A neutral missing copper atom (site 3 of 4) in orthorhombic Cu₆ZrHf (#25) (supercell of 32 atoms) was studied in r2SCAN+SOC, where its density of states within about 0.4 eV of the Fermi energy equals 0.495 states/eV per atom.